Task: estimate the harmonic transition-state theory on rev-vdW-DF2 result for the dissociation of adsorbed MoO₂Br₂ into adsorbed MoOBr₂ and O on NH-precovered Mo(110) (10.7 NH per nm²) (1.12 nm² cell) (remark: this method missed its lab check on clean surfaces' barriers; the layer rearranges into a higher form than its reference, and a lower one may exist; the barrier may be far too high, as the path may not begin at the reactant's lowest pose; may be too fast, as any rise to the separated fragments isn't counted).
Answer: log10(k_f/s⁻¹) at 200 °C -0.2, log10(k_f/s⁻¹) at 300 °C 2.0 and log10(k_f/s⁻¹) at 400 °C 3.5